Task: estimate the PBEsol+DMFT result for CuRh in R-3m.
Answer: maximum dynamically screened moment of a d shell in the paramagnetic state 0.186 Bohr magnetons, instantaneous d-shell moment (maximum over sites) 1.252 Bohr magnetons and m*/m_band 1.232

Q: What does PBEsol+DMFT give for NbSr2O4 in I4/mmm (uniaxial strain ε = -1% along [110])?
A: The maximum dynamically screened moment of a d shell in the paramagnetic state is 0.371 Bohr magnetons, the instantaneous d-shell moment (maximum over sites) is 1.493 Bohr magnetons and the m*/m_band is 1.409.

Task: estimate the PBEsol+DMFT result for HfRuIrTl in F-43m (on the lattice of HfRuIrAl).
Answer: maximum dynamically screened moment of a d shell in the paramagnetic state 0.050 Bohr magnetons, instantaneous d-shell moment (maximum over sites) 1.417 Bohr magnetons and m*/m_band 1.086

Q: What does PBEsol+DMFT give for AuNiAg4 in P4/mmm?
A: The maximum dynamically screened moment of a d shell in the paramagnetic state is 0.425 Bohr magnetons, the instantaneous d-shell moment (maximum over sites) is 0.998 Bohr magnetons and the m*/m_band is 1.897.